WC gives HfSi [Fm-3m] an average DOS within approximately ±0.2 eV of the Fermi level of 0.284 states/eV per atom and an average Fermi velocity of 4.304 10⁵ m/s.